Simulation summary

ωB97X-D3(BJ) gives the reactant complex of the gas-phase silylation Hf(N(CH3)2)3Cp + SiH4 → Hf(N(CH3)2)2(SiH3)Cp + HN(CH3)2 (in the singlet electronic state) a H-N bond distance (bond that forms during the reaction) of 2.74 Å and a Mayer bond order of the new H–N bond made by the reaction of 0.00. HSE06 gives substitutional N on an O site with added H near the amorphous SiO2/amorphous InGaZnO4 interface (z = 6.5 Å into amorphous InGaZnO4, with z = 0 at interface 1) (remark: one site in one model) a net spin moment, q = 0 of 0.00 Bohr magnetons. HSE06 ΔSCF on r2SCAN+rVV10 geometries gives an O atom (in C2H3O2, which has no bond to the surface; bonded to C; accepting 2 H bonds from N; one of 2 alike) of reacted acetic acid (split into C2H3O2 (with no bond to the surface) and H (on N)) on GaN(10-10) with one NH2 adsorbed at each top-layer Ga site and one H at each top-layer N site (at a coverage of 1.01/nm²) (remark: not checked against measurements; other products may be lower) an O 1s binding energy shift relative to O bonded to C in gas-phase AcOH of -3.29 eV. BEEF-vdW on rescaled rev-vdW-DF2 geometries gives atomic Si on the N-terminated ε-TaN(10-11) surface (most favorable site, 1.2 Si atoms nm⁻²) (remark: the same calculation in rev-vdW-DF2 missed its lab check on pure metals) an E_ads(Si) referenced to Si(s), negative if exothermic of -0.31 eV.